DFT results

gaseous NbO2(OH) (name: hydroxodioxoniobium) was studied in ωB97M-V//ωB97X-D3(BJ), where its O 2p character of the orbital vacated on vertical ionization equals 98 % and its √⟨r²⟩ of the orbital emptied upon vertical ionization equals 1.6 angstrom.
gaseous CF3COMe (name: 1,1,1-trifluoroacetone) was studied in ωB97M-V//ωB97X-D3(BJ), where its O 2p character of the orbital vacated on vertical ionization equals 67 %, its C 2p character of the orbital vacated on vertical ionization equals 18 %, its F 2p character of the orbital vacated on vertical ionization equals 7 %, its C 2s character of the orbital vacated on vertical ionization equals 4 % and its √⟨r²⟩ of the orbital emptied upon vertical ionization equals 1.4 angstrom.
Within ωB97M-V//ωB97X-D3(BJ), gaseous GaOCl (name: chlorooxogallium) is found to have an O 2p character of the orbital vacated on vertical ionization of 87 %, a Ga 4p character of the orbital vacated on vertical ionization of 8 % and a √⟨r²⟩ of the orbital emptied upon vertical ionization of 1.1 angstrom.
gaseous AsO2Cl (name: chlorodioxoarsenic) was studied in ωB97M-V//ωB97X-D3(BJ), where its O 2p character of the orbital vacated on vertical ionization equals 89 %, its Cl 3p character of the orbital vacated on vertical ionization equals 8 % and its √⟨r²⟩ of the orbital emptied upon vertical ionization equals 1.4 angstrom.
Within ωB97M-V//ωB97X-D3(BJ), gaseous Zr(OMe)4(NH3) (name: amminetetramethoxozirconium) is found to have an O 2p character of the orbital vacated on vertical ionization of 79 %, a H 1s character of the orbital vacated on vertical ionization of 14 %, a C 2p character of the orbital vacated on vertical ionization of 5 % and a √⟨r²⟩ of the orbital emptied upon vertical ionization of 2.3 angstrom.
gaseous Ag(dmae) (name: (2-dimethylaminoethoxo)silver) was studied in ωB97M-V//ωB97X-D3(BJ), where its O 2p character of the orbital vacated on vertical ionization equals 72 %, its H 1s character of the orbital vacated on vertical ionization equals 12 %, its Ag 4d character of the orbital vacated on vertical ionization equals 6 % and its √⟨r²⟩ of the orbital emptied upon vertical ionization equals 1.5 angstrom.
Within ωB97M-V//ωB97X-D3(BJ), gaseous LuOCl (name: chlorooxolutetium) is found to have an O 2p character of the orbital vacated on vertical ionization of 81 %, a Cl 3p character of the orbital vacated on vertical ionization of 6 %, a share of the vertical-ionization hole orbital not accounted for by the isolated atoms' occupied shells of 6 % and a √⟨r²⟩ of the orbital emptied upon vertical ionization of 1.4 angstrom.
gaseous POF2 (name: difluorooxophosphorus) was studied in ωB97M-V//ωB97X-D3(BJ), where its O 2p character of the orbital vacated on vertical ionization equals 28 %, its P 3s character of the orbital vacated on vertical ionization equals 27 %, its P 3p character of the orbital vacated on vertical ionization equals 22 %, its F 2p character of the orbital vacated on vertical ionization equals 16 %, its share of the vertical-ionization hole orbital not accounted for by the isolated atoms' occupied shells equals 7 % and its √⟨r²⟩ of the orbital emptied upon vertical ionization equals 1.5 angstrom.
Within ωB97M-V//ωB97X-D3(BJ), gaseous SiOCl(OH) (name: chloro(hydroxo)oxosilicon) is found to have an O 2p character of the orbital vacated on vertical ionization of 87 %, a Cl 3p character of the orbital vacated on vertical ionization of 7 %, a Si 3p character of the orbital vacated on vertical ionization of 4 % and a √⟨r²⟩ of the orbital emptied upon vertical ionization of 1.3 angstrom.
gaseous O2CH (name: the neutral radical of the formato ligand) was studied in ωB97M-V//ωB97X-D3(BJ) (remark: spin-contaminated), where its O 2p character of the orbital vacated on vertical ionization equals 81 %, its H 1s character of the orbital vacated on vertical ionization equals 16 % and its √⟨r²⟩ of the orbital emptied upon vertical ionization equals 1.2 angstrom.
gaseous GaCl2(OMe) (name: dichloro(methoxo)gallium) was studied in ωB97M-V//ωB97X-D3(BJ), where its O 2p character of the orbital vacated on vertical ionization equals 71 %, its H 1s character of the orbital vacated on vertical ionization equals 13 %, its C 2p character of the orbital vacated on vertical ionization equals 7 %, its Cl 3p character of the orbital vacated on vertical ionization equals 5 % and its √⟨r²⟩ of the orbital emptied upon vertical ionization equals 1.5 angstrom.
gaseous SiF3(OEt) (name: ethoxytrifluorosilane) was studied in ωB97M-V//ωB97X-D3(BJ), where its O 2p character of the orbital vacated on vertical ionization equals 55 %, its H 1s character of the orbital vacated on vertical ionization equals 23 %, its C 2p character of the orbital vacated on vertical ionization equals 15 % and its √⟨r²⟩ of the orbital emptied upon vertical ionization equals 1.5 angstrom.
gaseous GaO2 (name: gallium dioxide) was studied in ωB97M-V//ωB97X-D3(BJ), where its O 2p character of the orbital vacated on vertical ionization equals 89 %, its Ga 4p character of the orbital vacated on vertical ionization equals 8 % and its √⟨r²⟩ of the orbital emptied upon vertical ionization equals 1.4 angstrom.
Within ωB97M-V//ωB97X-D3(BJ), gaseous SOF4 (name: thionyl tetrafluoride) is found to have an O 2p character of the orbital vacated on vertical ionization of 73 %, a F 2p character of the orbital vacated on vertical ionization of 24 % and a √⟨r²⟩ of the orbital emptied upon vertical ionization of 1.3 angstrom.
gaseous SiH3O (name: siloxy radical) was studied in ωB97M-V//ωB97X-D3(BJ), where its O 2p character of the orbital vacated on vertical ionization equals 76 %, its H 1s character of the orbital vacated on vertical ionization equals 21 % and its √⟨r²⟩ of the orbital emptied upon vertical ionization equals 1.4 angstrom.
Within ωB97M-V//ωB97X-D3(BJ), gaseous BaO (name: barium monoxide) is found to have an O 2p character of the orbital vacated on vertical ionization of 74 %, a Ba 5p character of the orbital vacated on vertical ionization of 7 %, a share of the vertical-ionization hole orbital not accounted for by the isolated atoms' occupied shells of 17 % and a √⟨r²⟩ of the orbital emptied upon vertical ionization of 1.5 angstrom.